DFT results

We ran r2SCAN+rVV10 on ScPdTe₃ [#143] (spin-unpolarized) and found that its ρ is 6.67 g cm⁻³, its cohesive energy of the solid is 4.11 eV per atom and its density of states at the Fermi level is 0.309 per eV per atom.
We ran GGA-PBEsol on B20 MnSi [P213] and found that its ρ is 6.17 g cm⁻³ and its density of states at the Fermi level is 0.69 per eV per atom. Measurements on it find a density of 5.9 g/cm³ (288 K).
When K₈MnGa₄Al₃O₂₀H₄ [#1] is calculated with r²SCAN, the ρ is 2.93 g cm⁻³, the decomposition energy (negative if stable) is 33 meV/atom and the cohesive energy of the solid is 4.48 eV per atom.
We ran r²SCAN on Ru₂NdO₅ [#62] (spin-unpolarized) and found that its ρ is 7.78 g cm⁻³ and its density of states at the Fermi level is 0.904 per eV per atom.